Task: estimate the ωB97M-V without VV10//ωB97X-D3(BJ) result for gaseous GaCl(OMe) (name: chloro(methoxo)gallium).
Answer: permanent dipole moment 3.00 D

Q: What does PBE0-D3(BJ) give for gaseous Hf(NMe2)2(OiPr)2?
A: The dipole moment μ is 0.25 D, the E_HOMO is -5.71 eV, the calculated HOMO–LUMO gap is 5.42 eV, the zero-point vibrational energy (ZPVE) is 939.7 kJ/mol, the entropy at 298 K and standard pressure is 695 J/(mol K) and the strongest infrared absorption peak, harmonic wavenumber is 2964 cm⁻¹.

Q: What does PBE0-D3(BJ) give for gaseous Ti(NMe2)3(OAc)?
A: The dipole moment μ is 0.51 D, the E_HOMO is -6.02 eV, the calculated HOMO–LUMO gap is 5.32 eV, the zero-point vibrational energy (ZPVE) is 779.5 kJ/mol, the entropy at 298 K and standard pressure is 616 J/(mol K) and the strongest infrared absorption peak, harmonic wavenumber is 2972 cm⁻¹.

Task: estimate the PBE0-D3(BJ) result for gaseous Pb(OH)4.
Answer: dipole moment μ 0.01 D, E_HOMO -8.97 eV, calculated HOMO–LUMO gap 5.71 eV, zero-point vibrational energy (ZPVE) 135.9 kJ/mol, entropy at 298 K and standard pressure 398 J/(mol K) and strongest infrared absorption peak, harmonic wavenumber 3863 cm⁻¹

Task: estimate the scalar-relativistic r2SCAN result for an isolated neutral Ni–As atom pair (lowest-lying state found, taken as positive with the positive pole at As).
Answer: electric dipole moment μ(r = 0.6 Å) 2.02 D, electric dipole moment μ(r = 0.7 Å) 0.68 D, electric dipole moment μ(r = 0.8 Å) -0.27 D, electric dipole moment μ(r = 0.9 Å) -0.82 D, electric dipole moment μ(r = 1 Å) 1.12 D and electric dipole moment μ(r = 1.1 Å) 0.58 D

Task: estimate the ωB97M-V without VV10//ωB97X-D3(BJ) result for gaseous Rh(OAc)3 (name: tris(acetato)rhodium).
Answer: permanent dipole moment 0.14 D

Q: What does scalar-relativistic r2SCAN give for an isolated pair of neutral Na and Se atoms (lowest electronic state found, positive if the Se end is positive)?
A: The electric dipole moment μ(r = 1.8 Å) is -6.21 D, the electric dipole moment μ(r = 2 Å) is -6.80 D and the electric dipole moment μ(r = 2.2 Å) is -7.18 D.

Q: What does ωB97M-V without VV10//ωB97X-D3(BJ) give for gaseous In(vinyl)2 (name: divinylindium)?
A: The permanent dipole moment is 0.05 D.

Q: What does PBE0-D3(BJ) give for gaseous GeH2(C2H4)?
A: The dipole moment μ is 1.78 D, the E_HOMO is -6.24 eV, the calculated HOMO–LUMO gap is 5.04 eV, the zero-point vibrational energy (ZPVE) is 177.1 kJ/mol, the entropy at 298 K and standard pressure is 297 J/(mol K) and the strongest infrared absorption peak, harmonic wavenumber is 2005 cm⁻¹.

Q: What does PBE0-D3(BJ) give for gaseous SiF4(PMe3)?
A: The dipole moment μ is 7.03 D, the E_HOMO is -7.80 eV, the calculated HOMO–LUMO gap is 7.27 eV, the zero-point vibrational energy (ZPVE) is 332.3 kJ/mol, the entropy at 298 K and standard pressure is 452 J/(mol K) and the strongest infrared absorption peak, harmonic wavenumber is 850 cm⁻¹.

Task: estimate the PBE0-D3(BJ) result for gaseous [B(NCO)3]2.
Answer: dipole moment μ 0.11 D, E_HOMO -9.14 eV, calculated HOMO–LUMO gap 7.10 eV, zero-point vibrational energy (ZPVE) 246.5 kJ/mol, entropy at 298 K and standard pressure 631 J/(mol K) and strongest infrared absorption peak, harmonic wavenumber 2368 cm⁻¹

Task: estimate the ωB97M-V without VV10//ωB97X-D3(BJ) result for gaseous BMe2Cl (name: chlorodimethylborane).
Answer: permanent dipole moment 1.59 D

Task: estimate the ωB97M-V without VV10//ωB97X-D3(BJ) result for gaseous TaCl5(NMe3) (name: pentachloro(trimethylamine)tantalum).
Answer: permanent dipole moment 5.15 D

Q: What does rev-vdW-DF2 give for gaseous In(dmap)2(Me) (from the crystal with space group P-1, 2 formula units per primitive cell, hypothetical packing copied from the Ga analogue)?
A: The permanent dipole moment is 1.08 D, the mean distance between bonded indium and oxygen atoms is 2.093 Å, the mean distance between bonded indium and carbon atoms is 2.172 Å and the mean distance between bonded indium and nitrogen atoms is 2.432 Å.

Task: estimate the ωB97M-V without VV10//ωB97X-D3(BJ) result for gaseous W(vinyl)Cl5 (name: pentachloro(vinyl)tungsten).
Answer: permanent dipole moment 2.12 D

Task: estimate the PBE0-D3(BJ) result for gaseous [Ga(NMe2)]2.
Answer: dipole moment μ 0.57 D, E_HOMO -4.99 eV, calculated HOMO–LUMO gap 3.57 eV, zero-point vibrational energy (ZPVE) 426.9 kJ/mol, entropy at 298 K and standard pressure 465 J/(mol K) and strongest infrared absorption peak, harmonic wavenumber 2975 cm⁻¹

Task: estimate the ωB97M-V without VV10//ωB97X-D3(BJ) result for gaseous SiH3(CH2tBu) (name: (neopentyl)silane).
Answer: permanent dipole moment 0.93 D

Q: What does ωB97M-V without VV10//ωB97X-D3(BJ) give for gaseous BeO (name: beryllium monoxide)?
A: The permanent dipole moment is 6.60 D.

Task: estimate the ωB97M-V without VV10//ωB97X-D3(BJ) result for gaseous AlMe2Ph (name: dimethyl(phenyl)aluminium).
Answer: permanent dipole moment 0.02 D

Task: estimate the rev-vdW-DF2 result for gaseous Zr(C9H16NO2)2(NEt2)2 (C9H16NO2 has SMILES COCCCN=C(C)C=C(C)[O-]) (from the crystal with space group C2/c, 2 formula units per primitive cell).
Answer: permanent dipole moment 3.20 D, mean distance between bonded zirconium and oxygen atoms 2.097 Å and mean distance between bonded zirconium and nitrogen atoms 2.243 Å

Task: estimate the PBE0-D3(BJ) result for gaseous HfCp(OEt)3.
Answer: dipole moment μ 1.32 D, E_HOMO -6.94 eV, calculated HOMO–LUMO gap 6.70 eV, zero-point vibrational energy (ZPVE) 771.9 kJ/mol, entropy at 298 K and standard pressure 619 J/(mol K) and strongest infrared absorption peak, harmonic wavenumber 1205 cm⁻¹

Q: What does scalar-relativistic r2SCAN give for an isolated neutral He–Pb atom pair (lowest-lying state found, taken as positive with the positive pole at Pb)?
A: The electric dipole moment μ(r = 0.35 Å) is -0.61 D, the electric dipole moment μ(r = 0.4 Å) is -0.58 D, the electric dipole moment μ(r = 0.45 Å) is -0.57 D, the electric dipole moment μ(r = 0.5 Å) is -0.63 D, the electric dipole moment μ(r = 0.6 Å) is -1.02 D and the electric dipole moment μ(r = 0.7 Å) is -1.69 D.

Task: estimate the ωB97M-V without VV10//ωB97X-D3(BJ) result for gaseous CCl2Br (name: bromodichloromethyl radical).
Answer: permanent dipole moment 0.19 D

Q: What does ωB97M-V without VV10//ωB97X-D3(BJ) give for gaseous FeBr (name: iron monobromide) (remark: a ground state's spin is unsure)?
A: The permanent dipole moment is 2.35 D.